First-principles data

Q: What does HSE06 give for calcium titanate [#161]?
A: The theoretical lowest direct bandgap is 4.48 eV.
In experiments on CaTiO3 (orthorhombic perovskite, Pnma), the smallest direct gap is 3.5 eV (Gamma-Gamma, approximate).

Q: What does HSE06 give for ordered Ge0.4375Si0.5625 [#1]?
A: The theoretical lowest direct bandgap is 1.20 eV and the theoretical band gap in the presence of spin-orbit coupling is 1.01 eV.

Task: estimate the HSE06 result for Mg2GeTe4 [#62].
Answer: theoretical lowest direct bandgap 1.24 eV and theoretical band gap in the presence of spin-orbit coupling 0.90 eV

Task: estimate the r2SCAN result for lanthanum vanadate [#88].
Answer: theoretical lowest direct bandgap 3.60 eV